Computed values

When Y2In3 (Fdd2, #43) is calculated with DFT-r2SCAN, the average net Bader charge per Y atom is 1.50 e and the average net Bader charge per In atom is -1.00 e.

When MgP2O6 (magnesium metaphosphate) (C2/c, #15) is calculated with GW (G0W0 from r2SCAN), the computed min. direct gap is 9.80 eV, the QP weight at the VBM is 0.82 and the Z_CBM is 0.87.

We ran DFT-r2SCAN on the 119Sn Mössbauer spectrum of Ca3NiSn3 (C2/m) and found that its ⟨δ⟩ relative to CaSnO3 or SnO2 is 1.93 mm/s.

When Sr2Cu(OH)6 (strontium hexahydroxocuprate(II)) (P2_1/c, #14) is calculated with DFT-r2SCAN, the incompressibility is 64 GPa.

When Rb3BO3 (P21/c) is calculated with DFT-r2SCAN, the energy separation ΔE to the next valence band is 0.00 eV.

When In3BiTe (P2_1/m, #11) is calculated with r2SCAN+rVV10, the L* value is 81, the colour parameter a* is -1, the b* is 2 and the CIELAB chroma C* is 2.

When Ba3PbCl4F4 (P4mm, #99) is calculated with r2SCAN shifted to the HSE06 gap, the static index of refraction (electronic only) is 1.79, the electronic contribution to the dielectric constant is 3.19, the refractive index at 589 nm is 1.82, the static electronic birefringence is 0.021, the Δn(589 nm) is 0.023 and the Abbe value is 39.

When (H3O)HSO4 (P212121) is calculated with r2SCAN+SOC, the spin splitting of the valence band is 6 meV and the conduction-electron spin splitting is 0.00 meV.

We ran DFT-r2SCAN on AuSn3As2 (Immm, #71) and found that its unscreened plasma frequency is 6.55 eV, its rms band velocity at the Fermi level is 9.61 ×10⁵ m/s, its ρ_0λ product is 11.7 ×10⁻¹⁶ Ω m², its plasma frequency along the direction where it is lowest is 5.99 eV, its highest plasma frequency ω_p in any direction is 7.48 eV and its figure of merit ρλ along the optimal transport axis is 9.12 ×10⁻¹⁶ Ω m².

We ran DFT-r2SCAN on PtBiSb (P2_13, #198) and found that its electronic DOS at the Fermi energy is 0.18 per eV per atom.

When Ce6ZnSi2S14 (P3, #143) is calculated with DFT-r2SCAN, the EFG tensor eigenvalue V_zz for Zn is 0.20 ×10²¹ V/m², the zinc electric field gradient (EFG) asymmetry parameter is 0.00, the size of the Zn NMR quadrupolar coupling C_Q is 0.591 MHz and the position of the highest-frequency peak in the zinc NQR spectrum is 0.177 MHz.

We ran r2SCAN+rVV10 on CsTe2F9 (P-1) and found that its V/N is 17.1 Å3/atom.